Crystal  Symmetry  Case  Functional  Calculated smallest direct gap [eV]  lab value
strontium sulfite(0 1 0) surface  P21/m  10.5 Å film  HSE06@PBE  5.452  -
Cu3In2AlO6(1 0 0) surface  C2/m  10.1 Å film  DFT (PBEsol)  0.832  -
potassium tetrafluoroaluminate  -  (100) thin film, about 7 Å thick (on the ordered crystal's own axes)  DFT (r2SCAN)  7.467  -
hafnium titanate(0 1 0) surface  Pc  14.8 Å film  DFT-LDA  2.910  -
In3Al2P3As2  R3m  (11-20) surface, 8.3 Å film  DFT (PBE)  1.383  -
CaPb3I8  P-3m1  sheet, 1 layer  HSE06@PBE  3.869  -
zinc-blende CdS  F-43m  (110) surface, 10.3 Å film  HSE06@PBE  2.468  bulk CdS (sphalerite, F-43m): band gap 2.4 eV
ZnAl2P2I2  Fmm2  freestanding sheet, 2 layers  DFT-LDA  1.336  -
potassium trisulfide  Cmc21  -  PBE0@PBE  3.108  -
Cd3Zn2S5  Cm  -  HSEsol  2.212  -
Pb2ZrTiO6  Amm2  (010) surface, 8.0 Å film  DFT (PBE)  2.687  -
Pb5Se4Te  C2/m  -  hybrid DFT (HSE06)  0.786  -